Calculated properties

According to r²SCAN, ZnKBP2O8 [#15] has an elastic modulus c46 of 3.0 GPa.
According to r²SCAN, Ga5Rh [#63] has a CIELAB lightness L* of 81, a CIELAB a* (+ red, − green) of -1, a CIE b* of -1 and a chroma (C*ab) of 1.
At the r²SCAN level, Ra2Au [Pnnm] shows a volume-normalised absorption cross-section of a small spherical particle in water over 400–700 nm of 66 μm²/μm³ and a volume-normalised absorption cross-section of a small spherical particle in water over 700–1350 nm of 6.7 μm²/μm³.
At the r²SCAN+rVV10 level, HgLiKTe2 [#119] shows an energy above hull (E_hull) of 0.0 meV/atom, a cohesive energy of 2.51 eV atom⁻¹, a volumetric mass density of 5.48 g/cc and a formation enthalpy with spin-orbit coupling of -0.860 eV atom⁻¹.